Computed values

crystal, system, method, remark, segregation energy from a substitutional site in bulk Mo (negative if bound) [eV]
Rh solute atom at the [1-10]-axis Σ3 symmetric tilt CSL boundary on the (111) plane of bcc Mo, "on the most open Mo site of the GB, 1 solute/0.69 nm²", r2SCAN meta-GGA, this method missed its lab check, -1.19